## Cl1 Lu1 Se1 (Pmmn)
a fit to the RPA's screening (on r2SCAN's bands) results
range-separation parameter: 1.24 Å⁻¹